Simulation summary

According to GFN1-xTB (tight binding), GeSiC2 (space group R3m) (-1.2% biaxial strain in the (11-20) plane) has a calculated VBM–CBM gap of 0.7 eV.